DFT results

## wurtzite AlN (P63mc), Ga on Al's site next to Li on Al's site, charge +1, spin 3/2, about Cs symmetry, nucleus: Al with 4 N at 1.87 to 1.90 Å, 1.9 Å from the atom with the most spin, mean of 2 alike
r2SCAN on HSE06 geometries results
remark: the isotropic part lacks core polarization
²⁷Al isotropic hyperfine coupling constant: -8.80 MHz
b(²⁷Al) = (A∥ − A_iso)/2: 0.34 MHz

## Pd_2 on hydroxylated monoclinic HfO2(-111), terminal OH density 2.3 nm⁻², bridging OH density 2.3 nm⁻², lowest form found, unreacted with the surface
HSE06+D3(BJ)//r2SCAN+rVV10 results
remark: the same calculation in r2SCAN+rVV10 missed its lab check
Eb = [n E_adatom/slab − E_cluster/slab − (n − 1) E_slab]/n: -0.17 eV
dissociation energy for loss of one atom as an isolated adatom: -0.34 eV
mean adsorption energy per atom relative to free atoms (positive = exothermic): 2.00 eV

## α-cristobalite SiO2(101) with 4.9 single silanols per nm², band of the Si-O stretch of OH bonded to Hf and Si (one mode per cell) at the reacting site before the step O-HfCl3* + H2O2 → O-HfCl2(OOH)* + HCl (earlier: HfCl4 binds at O-H and loses Cl as HCl), 1.6 nm² cell
HSE06-D3(BJ) results
mean length of the bonds involved in the stretch: 1.672 Å

## Nb_Al substitutional defect in an Ru(0001)/amorphous Al2O3/Ru(0001) metal-insulator-metal stack, 2.1 Å from the electrode's outer plane at interface 1, at a site bonded to 3 O + 2 Ru, 10.5×10¹³ per cm²
r²SCAN results
remark: one site in one model
Bader electrons gained by the electrode from the defect: 0.16
d(Nb–O), shortest bond of the Nb atom: 1.950 Å
Q_Bader(Nb): 1.92 e